First-principles data

Compound, Symmetry, Functional, Result
tetragonal TaV2AuN, P4/mmm, r²SCAN, average Bader charge of Ta 1.50 e; average Bader charge of V 1.14 e; average Bader charge of Au -1.85 e; average Bader charge of N -1.92 e
cubic Rb2NaAlCl6, Fm-3m, r2SCAN+rVV10, average Bader charge of Rb 0.88 e; average Bader charge of Na 0.88 e; average Bader charge of Al 2.48 e; average Bader charge of Cl -0.85 e
monoclinic Rb5Cl2F3, C2/m, r2SCAN+rVV10, average Bader charge of Rb 0.87 e; average Bader charge of Cl -0.85 e; average Bader charge of F -0.88 e
orthorhombic Rh8InSb2, Immm, r²SCAN, average Bader charge of Rh -0.26 e; average Bader charge of In 0.82 e; average Bader charge of Sb 0.62 e
Bi3SBr7, P3m1, r2SCAN+rVV10, average Bader charge of Bi 1.47 e; average Bader charge of S -0.81 e; average Bader charge of Br -0.51 e
PtRh2Te2, Ibam, r²SCAN, average Bader charge of Pt -0.46 e; average Bader charge of Rh -0.16 e; average Bader charge of Te 0.39 e
BaSn(PO4)2, P-3, r²SCAN, average Bader charge of Ba 1.71 e; average Bader charge of Sn 2.75 e; average Bader charge of P 3.89 e; average Bader charge of O -1.53 e
BaLaCl4, C2/c, r2SCAN+rVV10, average Bader charge of Ba 1.61 e; average Bader charge of La 1.56 e; average Bader charge of Cl -0.79 e
orthorhombic Mg14FeCrO16, Pmmm, r2SCAN+U, average Bader charge of Mg 1.74 e; average Bader charge of Fe 1.40 e; average Bader charge of Cr 1.41 e; average Bader charge of O -1.70 e
Ni3Cr(PO4)4, Pm, r2SCAN+U, average Bader charge of Ni 1.51 e; average Bader charge of Cr 2.12 e; average Bader charge of P 3.86 e; average Bader charge of O -1.38 e
tetragonal CoNiPt, I4mm, r²SCAN, average Bader charge of Co 0.38 e; average Bader charge of Ni 0.09 e; average Bader charge of Pt -0.48 e
orthorhombic Sc7Pd2TeSe, Imm2, r²SCAN, average Bader charge of Sc 1.31 e; average Bader charge of Pd -2.91 e; average Bader charge of Te -1.63 e; average Bader charge of Se -1.72 e
cubic Au4Al, P213, r²SCAN, average Bader charge of Au -0.49 e; average Bader charge of Al 1.98 e
monoclinic Sr8CuAu2, C2/m, r²SCAN, average Bader charge of Sr 0.95 e; average Bader charge of Cu -2.52 e; average Bader charge of Au -2.54 e
monoclinic Ca2TiTaO6, C2/m, r2SCAN+U, average Bader charge of Ca 1.61 e; average Bader charge of Ti 2.09 e; average Bader charge of Ta 2.97 e; average Bader charge of O -1.38 e
orthorhombic Ti2Zn2Al, Cmmm, r²SCAN, average Bader charge of Ti 0.96 e; average Bader charge of Zn -0.85 e; average Bader charge of Al -0.22 e
hexagonal Ba4Nd4Zn3PtO15, P63mc, r²SCAN, average Bader charge of Ba 1.56 e; average Bader charge of Nd 2.17 e; average Bader charge of Zn 1.22 e; average Bader charge of Pt 1.49 e; average Bader charge of O -1.34 e
Zr3RuIr2, Cmmm, r²SCAN, average Bader charge of Zr 1.65 e; average Bader charge of Ru -1.31 e; average Bader charge of Ir -1.82 e
rhombohedral Sc2MgS, R-3m, r²SCAN, average Bader charge of Sc 1.26 e; average Bader charge of Mg -0.79 e; average Bader charge of S -1.73 e
Zr4Ru3Zn, Pmmm, r²SCAN, average Bader charge of Zr 1.48 e; average Bader charge of Ru -1.67 e; average Bader charge of Zn -0.92 e
RbTlCo2Br6, C2/c, r2SCAN+U+rVV10, average Bader charge of Rb 0.87 e; average Bader charge of Tl 0.67 e; average Bader charge of Co 1.09 e; average Bader charge of Br -0.62 e
triclinic C22H20F4I2N4O2, P-1, r2SCAN+rVV10, average Bader charge of C 0.35 e; average Bader charge of H 0.11 e; average Bader charge of O -1.27 e; average Bader charge of N -1.31 e; average Bader charge of I 0.29 e; average Bader charge of F -0.69 e
orthorhombic Cu3VO6, Cmc21, r²SCAN, average Bader charge of Cu 1.28 e; average Bader charge of V 2.25 e; average Bader charge of O -1.02 e
PdAg3, Pm-3m, r²SCAN, average Bader charge of Pd -0.22 e; average Bader charge of Ag 0.07 e
cubic FrTlCl3, Fm-3m, r2SCAN+rVV10, average Bader charge of Fr 0.90 e; average Bader charge of Tl 1.07 e; average Bader charge of Cl -0.66 e
orthorhombic Sc7Ga2Te2, Imm2, r²SCAN, average Bader charge of Sc 1.26 e; average Bader charge of Ga -2.66 e; average Bader charge of Te -1.76 e
orthorhombic Sc5TiIr6, Immm, r²SCAN, average Bader charge of Sc 1.63 e; average Bader charge of Ti 1.60 e; average Bader charge of Ir -1.63 e
tetragonal NbPd7, I4/mmm, r²SCAN, average Bader charge of Nb 1.58 e; average Bader charge of Pd -0.23 e
tetragonal Ag4Au5, I4/mmm, r²SCAN, average Bader charge of Ag 0.15 e; average Bader charge of Au -0.12 e
tetragonal Sr2Au7Sb, P-4m2, r²SCAN, average Bader charge of Sr 1.50 e; average Bader charge of Au -0.47 e; average Bader charge of Sb 0.30 e
monoclinic CaFeP2O7, P21/c, r2SCAN+U, average Bader charge of Ca 1.66 e; average Bader charge of Fe 1.57 e; average Bader charge of P 3.88 e; average Bader charge of O -1.57 e
monoclinic AgCuSbTe3, P21/m, r2SCAN+rVV10, average Bader charge of Ag 0.17 e; average Bader charge of Cu 0.15 e; average Bader charge of Sb 0.52 e; average Bader charge of Te -0.28 e